Relaxed structures from a DFT study of interstitial C near the interface of Al2O3 on 4H-SiC(0001)

They can include metastable forms and reference structures, such as a clean host or a free molecule. Learned potentials proposed many of the starting structures, and made any amorphous part.

A periodic cell (Al50C76H4O81Si75, charge -2), relaxed in r2SCAN:
286
Lattice="11.0974 0 0 -0.4268 11.0892 0 0.2194 0.2714 24.2736" pbc="T T T"
C 8.19 0.761 0.126
C 10.341 3.043 0.225
C 7.342 3.708 0.241
C 4.299 4.408 0.177
C 6.492 6.627 0.216
C 0.448 8.182 0.18
C 5.588 9.6 0.175
C 0.069 0.059 0.29
C 5.188 1.495 0.313
C 3.439 7.499 0.309
C 8.681 8.884 0.257
C 2.604 10.455 0.279
C 2.228 2.308 0.365
C 1.297 5.209 0.367
C 9.469 5.954 0.414
Si 6.493 0.236 0.789
Si 8.624 2.484 0.798
Si 5.625 3.248 0.838
Si 4.75 6.166 0.756
Si 6.894 8.373 0.775
Si 9.011 10.653 0.847
Si 0.474 1.81 0.875
Si 7.741 5.426 0.89
Si 1.708 6.994 0.854
Si 3.931 9.192 0.907
Si 0.888 9.87 0.864
Si 3.504 1.052 0.974
Si 2.65 4.032 0.981
Si 10.712 4.715 1.034
Si 9.926 7.676 0.963
C 6.475 0.289 2.715
C 8.613 2.508 2.726
C 5.61 3.261 2.746
C 4.742 6.217 2.7
C 6.911 8.43 2.701
C 9.034 10.657 2.747
C 3.481 1.053 2.819
C 0.503 1.793 2.772
C 2.624 4.017 2.833
C 7.74 5.464 2.778
C 1.754 6.959 2.765
C 9.89 7.697 2.823
C 3.898 9.204 2.78
C 0.924 9.915 2.763
C 10.723 4.731 2.869
Si 5.189 7.944 3.346
Si 1.766 0.55 3.406
Si 9.88 1.294 3.383
Si 6.9 2.023 3.352
Si 3.918 2.785 3.425
Si 0.917 3.506 3.445
Si 9.003 4.23 3.417
Si 6.024 4.992 3.375
Si 3.051 5.754 3.399
Si 0.065 6.471 3.443
Si 8.167 7.199 3.385
Si 2.193 8.686 3.399
Si 10.31 9.432 3.4
Si 7.323 10.157 3.358
Si 4.351 10.909 3.405
C 1.765 0.564 5.296
C 9.876 1.311 5.279
C 6.888 2.045 5.257
C 3.904 2.787 5.31
C 0.915 3.52 5.32
C 9.011 4.26 5.301
C 6.022 5.008 5.273
C 3.045 5.753 5.291
C 0.059 6.481 5.318
C 8.162 7.221 5.275
C 5.177 7.96 5.256
C 2.19 8.696 5.291
C 10.308 9.447 5.288
C 7.315 10.175 5.256
C 4.33 10.92 5.289
Si 6.465 0.323 5.889
Si 3.473 1.058 5.925
Si 0.484 1.796 5.923
Si 8.587 2.54 5.904
Si 5.616 3.284 5.908
Si 2.623 4.028 5.927
Si 10.723 4.756 5.931
Si 7.729 5.501 5.905
Si 4.75 6.243 5.907
Si 1.765 6.976 5.93
Si 9.868 7.722 5.907
Si 6.883 8.455 5.886
Si 3.895 9.195 5.909
Si 0.917 9.93 5.925
Si 9.02 10.675 5.894
C 6.454 0.337 7.762
C 3.465 1.071 7.809
C 0.483 1.807 7.798
C 8.582 2.559 7.784
C 5.615 3.302 7.792
C 2.618 4.039 7.806
C 10.719 4.769 7.808
C 7.73 5.523 7.785
C 4.744 6.255 7.791
C 1.756 6.98 7.807
C 9.861 7.737 7.78
C 6.874 8.47 7.764
C 3.883 9.21 7.801
C 0.917 9.935 7.809
C 9.016 10.688 7.771
Si 8.157 0.832 8.392
Si 5.18 1.574 8.416
Si 2.192 2.317 8.438
Si 10.291 3.038 8.422
Si 7.319 3.812 8.44
Si 4.328 4.529 8.433
Si 9.435 6.02 8.424
Si 6.449 6.755 8.421
Si 3.458 7.483 8.44
Si 0.469 8.208 8.433
Si 8.575 8.968 8.404
Si 5.598 9.704 8.399
Si 10.729 11.166 8.419
Si 1.329 5.26 8.456
Si 2.61 10.448 8.485
C 8.147 0.846 10.258
C 5.187 1.597 10.281
C 2.192 2.342 10.316
C 10.28 3.037 10.3
C 4.332 4.531 10.323
C 9.433 6.046 10.29
C 6.438 6.78 10.304
C 3.438 7.49 10.322
C 0.454 8.201 10.31
C 8.557 8.988 10.286
C 5.588 9.721 10.268
C 10.727 11.161 10.294
C 7.334 3.852 10.35
C 1.314 5.26 10.358
C 2.601 10.469 10.425
Si 6.445 0.358 10.88
Si 0.489 1.809 10.878
Si 8.571 2.553 10.886
Si 5.64 3.311 10.911
Si 10.669 4.78 10.931
Si 4.74 6.271 10.929
Si 9.829 7.76 10.934
Si 6.848 8.503 10.903
Si 8.997 10.715 10.873
Si 3.488 1.159 11.015
Si 2.618 4.06 10.964
Si 7.748 5.618 10.999
Si 1.732 6.983 10.96
Si 3.901 9.208 10.951
Si 0.87 9.904 10.971
H 0.51 1.751 12.352
H 4.745 6.258 12.415
O 6.44 0.292 12.507
O 8.497 2.437 12.539
O 10.483 4.756 12.511
O 9.044 10.775 12.503
O 3.555 1.5 12.585
O 5.708 3.253 12.562
O 2.779 4.145 12.619
O 7.812 5.933 12.594
O 1.763 6.966 12.604
O 9.624 7.934 12.575
O 6.783 8.553 12.591
O 4.105 9.145 12.557
O 0.689 9.618 12.578
Al 5.572 9.841 13.294
Al 4.143 2.898 13.539
Al 8.045 7.496 13.546
Al 9.609 1.086 13.705
Al 10.108 9.437 13.667
Al 6.972 2.413 13.784
Al 9.472 4.095 13.76
Al 1.727 8.36 13.798
Al 2.588 5.341 14.037
O 10.422 2.628 14.124
O 2.361 9.98 14.437
O 10.471 11.105 14.376
O 7.813 3.857 14.517
O 8.095 1.145 14.646
O 5.355 2.067 14.644
O 8.577 8.996 14.573
O 3.991 4.348 14.701
O 2.783 7.001 14.791
O 0.202 8.5 14.771
Al 1.065 11.136 14.862
O 2.021 1.701 14.96
O 1.247 4.539 14.993
Al 0.727 2.814 15.149
O 9.804 5.231 15.115
O 7.65 6.841 15.203
C 5.396 10.308 15.16
Al 7.929 5.157 15.745
Al 3.568 9.792 15.716
Al 6.927 11.253 15.871
O 5.15 8.973 16.025
Al 4.95 1.194 16.126
Al 0.158 5.49 16.059
Al 8.181 8.43 16.223
Al 4.462 4.28 16.409
Al 2.8 7.064 16.603
Al 0.353 8.576 16.586
O 0.529 10.625 16.588
O 10.923 2.351 16.675
O 6.282 4.36 16.715
O 0.959 6.87 16.749
O 2.305 8.882 16.7
O 3.339 11.176 16.884
O 6.531 1.373 16.972
O 7.62 10.098 16.988
O 4.202 2.641 17.079
O 3.077 5.211 17.093
O 9.715 8.448 17.15
O 8.834 5.076 17.344
Al 0.228 0.885 17.574
O 7.231 7.517 17.633
Al 5.55 8.179 17.628
Al 6.872 2.956 17.711
O 0.328 4.657 17.683
O 4.088 7.37 17.713
Al 10.03 3.56 17.808
Al 1.929 10.367 17.792
O 8.552 2.621 18.152
O 1.834 1.017 18.383
Al 3.33 1.989 18.45
Al 1.923 5.04 18.413
Al 8.493 6.474 18.388
O 0.603 9.01 18.611
O 9.682 11.208 18.617
Al 7.211 10.338 18.723
O 5.602 9.601 18.764
Al 9.913 9.001 18.974
O 2.436 3.429 19.17
O 2.766 9.879 19.247
O 10.653 2.606 19.292
O 6.23 3.344 19.383
O 9.768 7.193 19.397
O 4.614 1.118 19.47
Al 9.193 1.464 19.46
O 8.207 9.254 19.642
Al 4.335 10.419 19.627
O 7.43 0.793 19.654
O 5.324 6.088 19.699
O 1.726 6.335 19.666
O 8.139 5.446 19.808
Al 1.856 8.339 19.77
Al 1.083 2.75 20.098
Al 6.502 4.959 20.054
Al 5.978 1.942 20.442
O 3.339 8.044 20.704
Al 9.449 6.235 20.907
O 1.568 1.288 21.045
Al 4.435 6.787 20.962
O 10.214 9.619 20.978
O 9.672 1.099 21.246
O 0.765 4.094 21.199
Al 1.548 5.758 21.41
Al 8.516 9.12 21.42
O 4.526 10.265 21.399
O 1.378 9.152 21.48
Al 10.787 11.27 21.483
O 4.48 2.501 21.619
O 3.394 5.435 21.681
O -0.037 6.821 21.69
O 8.31 7.332 21.746
O 7.249 2.275 21.834
O 6.531 5.023 21.899
O 5.718 7.806 21.855
O 9.316 4.621 22.02
Al 3.034 9.295 22.028
O 7.271 10.291 21.995
Al 3.038 1.408 22.107
Al 8.287 0.872 22.38
Al 0.016 8.508 22.463
Al 5.739 9.517 22.474
Al 7.738 3.876 22.56
Al 3.988 4.028 22.604
Al 6.879 6.713 22.55
Al 10.901 4.126 22.716
O 2.812 10.945 23.04
O 0.429 0.331 23.145
O 9.377 9.129 23.125
O 2.635 2.787 23.166
O 1.206 5.241 23.225
O 3.556 8.103 23.185
H 5.382 1.766 23.493
H 9.742 6.262 23.6

A periodic cell (Al50C76H4O81Si75, charge -2), relaxed in r2SCAN:
286
Lattice="11.0974 0 0 -0.4268 11.0892 0 0.2194 0.2714 24.2736" pbc="T T T"
C 8.181 0.767 0.122
C 10.335 3.047 0.214
C 7.326 3.716 0.214
C 4.29 4.406 0.163
C 6.491 6.626 0.222
C 0.442 8.182 0.188
C 5.585 9.601 0.174
C 0.061 0.061 0.288
C 5.179 1.491 0.306
C 3.435 7.486 0.268
C 8.677 8.885 0.263
C 2.593 10.447 0.262
C 2.22 2.304 0.362
C 1.3 5.204 0.364
C 9.466 5.953 0.415
Si 4.745 6.161 0.75
Si 6.487 0.238 0.792
Si 8.615 2.491 0.784
Si 5.616 3.244 0.83
Si 1.706 6.99 0.846
Si 6.892 8.373 0.781
Si 9.003 10.656 0.848
Si 0.465 1.811 0.874
Si 7.738 5.422 0.892
Si 3.923 9.183 0.887
Si 0.878 9.87 0.865
Si 3.495 1.044 0.966
Si 2.645 4.026 0.985
Si 10.71 4.713 1.032
Si 9.921 7.674 0.971
C 6.47 0.281 2.713
C 8.606 2.505 2.716
C 5.605 3.253 2.738
C 4.737 6.208 2.692
C 6.906 8.423 2.702
C 9.027 10.652 2.746
C 3.475 1.041 2.812
C 0.497 1.787 2.769
C 2.622 4.006 2.833
C 7.736 5.455 2.777
C 1.751 6.951 2.758
C 9.886 7.69 2.827
C 3.889 9.189 2.763
C 0.918 9.909 2.761
C 10.721 4.724 2.865
Si 5.184 7.934 3.343
Si 1.76 0.542 3.409
Si 9.874 1.288 3.383
Si 6.895 2.015 3.351
Si 3.915 2.773 3.424
Si 0.913 3.497 3.447
Si 9.001 4.221 3.418
Si 6.02 4.982 3.373
Si 3.047 5.744 3.398
Si 0.062 6.462 3.444
Si 8.164 7.19 3.389
Si 2.186 8.677 3.396
Si 10.304 9.426 3.405
Si 7.319 10.149 3.362
Si 4.344 10.896 3.4
C 1.762 0.552 5.298
C 9.873 1.298 5.278
C 6.885 2.031 5.255
C 3.902 2.772 5.308
C 0.911 3.506 5.321
C 9.008 4.244 5.3
C 6.019 4.993 5.27
C 3.041 5.74 5.288
C 0.055 6.467 5.318
C 8.16 7.206 5.276
C 5.173 7.948 5.252
C 2.184 8.684 5.287
C 10.304 9.435 5.292
C 7.313 10.161 5.258
C 4.326 10.905 5.285
Si 6.461 0.308 5.894
Si 3.471 1.044 5.929
Si 0.48 1.782 5.93
Si 8.584 2.523 5.91
Si 5.614 3.268 5.911
Si 2.62 4.013 5.928
Si 10.719 4.74 5.935
Si 7.728 5.486 5.907
Si 4.747 6.229 5.906
Si 1.76 6.963 5.93
Si 9.866 7.708 5.914
Si 6.88 8.44 5.889
Si 3.889 9.181 5.91
Si 0.914 9.918 5.932
Si 9.017 10.662 5.902
C 6.452 0.314 7.767
C 3.467 1.057 7.812
C 0.48 1.789 7.805
C 8.579 2.536 7.788
C 5.617 3.28 7.795
C 2.615 4.021 7.803
C 10.714 4.748 7.812
C 7.732 5.502 7.784
C 4.743 6.237 7.786
C 1.751 6.964 7.805
C 9.861 7.72 7.786
C 6.874 8.448 7.763
C 3.875 9.192 7.799
C 0.915 9.921 7.818
C 9.014 10.671 7.78
Si 8.152 0.809 8.411
Si 5.183 1.551 8.43
Si 2.191 2.298 8.445
Si 10.285 3.015 8.436
Si 7.323 3.792 8.444
Si 4.328 4.509 8.428
Si 9.434 6.002 8.433
Si 6.45 6.73 8.421
Si 3.454 7.462 8.437
Si 0.469 8.193 8.445
Si 8.575 8.951 8.414
Si 5.593 9.676 8.399
Si 10.726 11.148 8.436
Si 1.325 5.242 8.452
Si 2.61 10.438 8.495
C 8.139 0.815 10.28
C 5.2 1.568 10.3
C 2.191 2.325 10.322
C 10.27 3.01 10.316
C 7.344 3.83 10.348
C 4.333 4.508 10.312
C 1.309 5.239 10.348
C 9.438 6.026 10.3
C 6.445 6.745 10.301
C 3.431 7.462 10.315
C 0.458 8.187 10.326
C 8.559 8.967 10.294
C 5.579 9.672 10.258
C 10.725 11.142 10.316
C 2.604 10.468 10.437
Si 6.438 0.293 10.909
Si 0.489 1.793 10.899
Si 8.557 2.521 10.92
Si 5.651 3.293 10.901
Si 2.617 4.046 10.946
Si 10.67 4.753 10.935
Si 4.741 6.247 10.922
Si 6.85 8.466 10.899
Si 3.887 9.182 10.944
Si 8.993 10.695 10.903
Si 7.755 5.591 11.014
Si 1.73 6.955 10.963
Si 9.832 7.743 10.952
Si 0.88 9.893 10.988
Si 3.502 1.17 11.052
H 0.523 1.749 12.373
H 4.745 6.237 12.406
O 5.729 3.296 12.547
O 10.516 4.722 12.518
O 9.042 10.759 12.532
O 5.985 11.207 12.512
O 3.587 1.597 12.605
O 8.448 2.411 12.572
O 2.772 4.178 12.599
O 7.847 5.893 12.614
O 1.758 6.918 12.615
O 9.637 7.923 12.591
O 6.782 8.47 12.573
O 4.025 9.09 12.553
O 0.729 9.616 12.604
Al 5.523 9.675 13.335
Al 4.144 3.075 13.512
Al 8.046 7.479 13.577
Al 10.113 9.425 13.704
Al 9.518 1.055 13.781
Al 9.48 4.131 13.783
Al 1.772 8.398 13.809
Al 6.945 2.479 13.865
Al 2.508 5.447 13.959
O 10.362 2.616 14.166
O 10.452 11.105 14.415
O 2.385 9.989 14.524
O 7.846 3.875 14.573
O 8.605 8.96 14.599
O 7.945 1.062 14.67
O 5.325 2.468 14.747
O 3.93 4.543 14.681
O 2.731 7.067 14.765
O 0.235 8.523 14.802
Al 1.063 11.123 14.88
O 4.879 11.177 14.916
O 2.002 1.695 15.008
O 1.231 4.551 14.98
Al 0.707 2.816 15.147
O 9.808 5.318 15.094
O 7.595 6.859 15.246
C 5.483 9.593 15.25
Al 7.918 5.189 15.781
Al 3.664 9.825 15.769
Al 6.658 11.08 15.828
Al 0.169 5.525 16.047
Al 4.805 1.399 16.075
Al 8.101 8.469 16.254
Al 4.473 4.396 16.365
Al 2.902 7.101 16.544
Al 0.357 8.57 16.619
O 0.555 10.599 16.611
O 10.915 2.35 16.686
O 6.298 4.399 16.756
O 1.007 6.885 16.765
O 2.438 8.877 16.83
O 3.36 11.233 16.946
O 6.392 1.334 16.954
O 7.632 10.157 17.029
O 4.124 2.773 17.089
O 4.534 7.378 17.079
O 3.125 5.327 17.186
O 9.692 8.393 17.181
O 8.9 5.07 17.338
Al 0.238 0.876 17.557
Al 6.831 2.908 17.669
O 0.324 4.665 17.671
Al 10.012 3.555 17.794
O 7.339 7.473 17.756
Al 1.961 10.397 17.813
O 8.517 2.598 18.116
Al 8.713 6.518 18.35
Al 5.662 7.668 18.27
O 1.817 1.061 18.388
Al 3.315 2.022 18.444
Al 1.892 5.082 18.406
O 0.611 9.027 18.605
Al 7.142 10.287 18.721
O 9.745 11.195 18.657
O 5.579 9.426 18.882
Al 9.924 9.08 18.984
O 2.416 3.468 19.177
O 10.602 2.633 19.299
O 2.718 9.967 19.337
Al 9.165 1.446 19.423
O 6.204 3.421 19.37
O 4.617 1.142 19.463
O 9.867 7.252 19.462
O 7.383 0.78 19.628
O 5.457 6.388 19.621
Al 4.338 10.426 19.629
O 1.729 6.374 19.684
O 8.222 9.295 19.668
O 8.209 5.497 19.767
Al 1.835 8.36 19.783
Al 6.561 5.055 19.959
Al 1.055 2.764 20.067
Al 5.957 1.987 20.421
O 3.434 8.082 20.582
Al 9.47 6.259 20.922
O 1.537 1.312 21.041
O 10.252 9.654 21.007
Al 4.466 6.841 21.062
O 9.634 1.126 21.234
O 0.751 4.111 21.185
Al 1.541 5.763 21.41
Al 8.544 9.154 21.432
O 4.541 10.291 21.414
O 1.412 9.016 21.488
Al 10.748 11.328 21.484
O 4.46 2.511 21.608
O 3.453 5.434 21.617
O 8.323 7.36 21.742
O 7.224 2.309 21.812
O 6.513 5.1 21.806
O -0.044 6.792 21.751
O 5.751 7.846 21.886
O 9.295 4.64 22.021
Al 3.06 9.291 21.992
O 7.291 10.321 22.003
Al 3.018 1.404 22.089
Al 8.268 0.911 22.378
Al 7.703 3.914 22.523
Al 0.02 8.5 22.485
Al 5.766 9.567 22.479
Al 3.967 4.017 22.598
Al 6.915 6.746 22.567
Al 10.891 4.142 22.707
O 2.781 10.925 23.015
O 0.418 0.341 23.142
O 3.533 8.026 23.118
O 9.381 9.13 23.135
O 2.63 2.774 23.164
O 1.259 5.208 23.215
H 5.374 1.756 23.486
H 9.741 6.265 23.602

A periodic cell (Al50C76H4O81Si75), relaxed in r2SCAN:
286
Lattice="11.0974 0 0 -0.4268 11.0892 0 0.2194 0.2714 24.2736" pbc="T T T"
C 8.181 0.776 0.122
C 10.327 3.057 0.225
C 7.318 3.725 0.223
C 4.284 4.416 0.174
C 6.489 6.635 0.228
C 0.437 8.187 0.203
C 5.588 9.609 0.178
C 0.057 0.067 0.298
C 5.176 1.497 0.312
C 3.432 7.487 0.273
C 8.674 8.891 0.266
C 2.589 10.453 0.286
C 2.214 2.314 0.373
C 1.292 5.215 0.374
C 9.46 5.959 0.426
Si 6.486 0.246 0.801
Si 8.608 2.499 0.796
Si 5.609 3.251 0.843
Si 4.743 6.167 0.765
Si 6.891 8.38 0.795
Si 0.459 1.818 0.883
Si 7.733 5.429 0.907
Si 1.703 6.996 0.863
Si 3.925 9.184 0.896
Si 0.873 9.874 0.884
Si 8.999 10.66 0.858
Si 3.492 1.051 0.98
Si 2.639 4.035 0.997
Si 9.914 7.679 0.988
Si 10.705 4.721 1.052
C 6.468 0.282 2.721
C 8.599 2.506 2.726
C 5.602 3.255 2.748
C 4.736 6.21 2.704
C 6.904 8.422 2.715
C 3.472 1.043 2.822
C 0.49 1.788 2.776
C 2.617 4.011 2.842
C 7.732 5.457 2.792
C 1.749 6.952 2.772
C 9.881 7.69 2.842
C 3.89 9.186 2.771
C 0.913 9.908 2.774
C 9.02 10.651 2.755
C 10.716 4.727 2.881
Si 1.755 0.542 3.412
Si 9.866 1.288 3.39
Si 6.89 2.014 3.363
Si 3.912 2.776 3.429
Si 8.995 4.221 3.433
Si 6.017 4.983 3.389
Si 3.047 5.747 3.413
Si 8.16 7.19 3.41
Si 5.185 7.932 3.359
Si 2.187 8.676 3.409
Si 10.297 9.425 3.416
Si 7.313 10.147 3.375
Si 4.343 10.894 3.406
Si 0.91 3.499 3.455
Si 0.061 6.465 3.461
C 1.757 0.545 5.299
C 9.864 1.293 5.287
C 6.879 2.023 5.271
C 3.901 2.771 5.308
C 0.911 3.504 5.327
C 9.004 4.239 5.317
C 6.018 4.991 5.289
C 3.045 5.737 5.306
C 0.059 6.466 5.337
C 8.159 7.203 5.304
C 5.178 7.939 5.271
C 2.19 8.678 5.302
C 10.296 9.429 5.301
C 7.306 10.152 5.274
C 4.326 10.895 5.292
Si 6.457 0.297 5.907
Si 3.469 1.041 5.911
Si 0.476 1.777 5.921
Si 8.576 2.516 5.923
Si 5.611 3.265 5.917
Si 2.621 4.007 5.931
Si 10.718 4.736 5.942
Si 7.727 5.48 5.928
Si 4.749 6.225 5.932
Si 1.768 6.959 5.949
Si 9.868 7.704 5.933
Si 6.877 8.434 5.922
Si 3.901 9.169 5.922
Si 0.906 9.907 5.926
Si 9.008 10.655 5.91
C 6.446 0.3 7.791
C 3.466 1.048 7.787
C 0.474 1.78 7.796
C 8.569 2.523 7.811
C 5.61 3.276 7.803
C 2.619 4.006 7.811
C 10.717 4.74 7.82
C 7.735 5.489 7.812
C 4.748 6.23 7.828
C 1.768 6.952 7.835
C 9.87 7.709 7.813
C 6.872 8.439 7.814
C 3.895 9.175 7.819
C 0.905 9.9 7.81
C 9.001 10.658 7.79
Si 8.141 0.792 8.428
Si 5.177 1.547 8.413
Si 2.186 2.277 8.415
Si 10.282 3.007 8.425
Si 4.327 4.5 8.446
Si 9.44 5.991 8.449
Si 8.58 8.935 8.443
Si 2.611 10.418 8.424
Si 10.714 11.139 8.408
Si 7.306 3.781 8.461
Si 1.331 5.225 8.453
Si 6.461 6.713 8.467
Si 3.467 7.458 8.482
Si 0.482 8.167 8.468
Si 5.6 9.672 8.464
C 8.12 0.792 10.319
C 5.171 1.564 10.279
C 2.182 2.281 10.307
C 10.267 2.998 10.305
C 4.319 4.498 10.345
C 1.328 5.2 10.344
C 9.457 6.012 10.321
C 8.575 8.947 10.324
C 2.599 10.441 10.309
C 10.708 11.133 10.279
C 7.309 3.803 10.385
C 6.47 6.711 10.356
C 3.463 7.47 10.402
C 0.501 8.151 10.379
C 5.594 9.681 10.38
Si 3.473 1.081 10.902
Si 0.468 1.77 10.879
Si 8.554 2.51 10.879
Si 2.61 3.987 10.918
Si 10.694 4.735 10.935
Si 0.891 9.912 10.875
Si 8.993 10.669 10.902
Si 6.41 0.332 10.975
Si 5.6 3.272 10.955
Si 7.792 5.546 11.041
Si 4.768 6.228 10.97
Si 1.777 6.876 11.041
Si 9.863 7.734 10.979
Si 6.875 8.434 11.008
Si 3.877 9.227 10.959
H 0.493 1.725 12.356
O 8.434 2.429 12.538
O 10.585 4.682 12.519
H 4.766 6.173 12.46
O 0.829 9.832 12.52
O 9.078 10.768 12.541
O 6.226 0.483 12.614
O 3.585 1.205 12.559
O 5.558 3.174 12.626
O 2.713 3.926 12.595
O 9.747 7.934 12.633
O 6.912 8.291 12.609
O 3.734 9.5 12.592
O 8.035 5.697 12.681
O 1.91 6.649 12.677
Al 3.858 2.792 13.588
Al 9.302 4.205 13.634
Al 8.127 7.462 13.578
Al 2.029 9.027 13.59
Al 4.266 11.072 13.554
Al 9.538 1.128 13.729
Al 6.897 2.322 13.673
Al 10.14 9.529 13.696
Al 2.478 5.285 13.831
O 10.256 2.711 14.145
O 10.461 11.237 14.418
O 7.953 1.043 14.601
O 4.993 1.732 14.583
O 7.688 3.782 14.555
C 3.274 7.999 14.647
O 8.698 8.944 14.634
O 2.664 10.513 14.568
O 3.86 4.253 14.728
O 0.489 8.92 14.729
O 2.017 1.88 14.788
Al 1.489 0.185 14.919
O 1.207 4.603 14.942
O 3.276 6.718 14.902
Al 0.632 2.896 15.042
O 9.719 5.303 15.041
O 5.207 10.414 15.135
O 7.59 6.851 15.248
Al 7.874 5.141 15.714
Al 6.715 11.158 15.773
Al 0.106 5.551 15.959
Al 3.863 9.477 15.964
Al 8.16 8.39 16.241
Al 4.754 1.288 16.275
Al 4.397 4.342 16.403
O 1.04 6.922 16.505
Al 0.414 8.658 16.534
O 10.978 2.416 16.638
O 0.617 10.758 16.626
O 6.199 4.371 16.732
Al 2.912 7.133 16.709
O 2.297 8.883 16.835
O 6.425 1.388 16.866
O 7.395 10.013 16.921
O 3.548 11.014 17.045
O 4.066 2.713 17.136
O 4.504 7.911 17.107
O 9.752 8.465 17.118
O 8.839 5.029 17.296
O 3.224 5.441 17.331
Al 0.258 0.989 17.617
O 0.305 4.766 17.634
Al 6.856 2.95 17.676
Al 10.029 3.578 17.739
O 7.327 7.435 17.756
Al 1.974 10.446 17.839
O 8.537 2.623 18.099
O 1.891 1.101 18.399
Al 8.642 6.418 18.37
Al 5.692 7.756 18.356
Al 1.854 5.113 18.456
O 9.669 11.232 18.549
Al 3.315 2.112 18.611
O 0.601 9.061 18.621
Al 7.167 10.314 18.702
Al 9.929 9.024 18.948
O 5.617 9.474 18.976
O 10.671 2.599 19.206
O 2.383 3.534 19.233
Al 9.166 1.463 19.404
O 6.173 3.442 19.355
O 9.839 7.195 19.398
O 2.71 9.992 19.36
O 4.633 1.17 19.484
O 7.394 0.814 19.567
O 5.405 6.429 19.609
O 8.239 9.288 19.61
O 1.699 6.422 19.68
Al 4.329 10.449 19.669
O 8.162 5.452 19.781
Al 1.801 8.425 19.837
Al 6.498 5.075 19.988
Al 1.023 2.807 20.137
Al 5.961 2.02 20.449
O 3.405 8.113 20.601
Al 9.455 6.264 20.923
O 10.234 9.674 20.978
O 1.536 1.342 21.053
Al 4.432 6.882 21.122
O 9.648 1.162 21.201
O 0.681 4.167 21.187
Al 1.514 5.805 21.433
Al 8.538 9.17 21.408
O 4.525 10.321 21.445
Al 11.175 0.24 21.493
O 1.391 9.074 21.525
O 4.446 2.541 21.604
O 3.424 5.45 21.615
O 11.035 6.837 21.73
O 8.297 7.377 21.694
O 7.232 2.329 21.796
O 6.471 5.124 21.816
O 5.751 7.879 21.882
O 9.267 4.676 22.029
Al 3.047 9.319 22.04
O 7.295 10.355 21.96
Al 3.013 1.422 22.126
Al 8.289 0.935 22.383
Al 7.681 3.94 22.539
Al 0.003 8.522 22.521
Al 5.778 9.602 22.487
Al 3.953 4.044 22.619
Al 6.91 6.776 22.578
Al 10.857 4.184 22.741
O 2.763 10.944 23.037
O 0.384 0.331 23.148
O 3.522 8.002 23.112
O 9.363 9.121 23.126
O 2.615 2.802 23.17
O 1.231 5.244 23.22
H 5.373 1.763 23.491
H 9.731 6.279 23.612
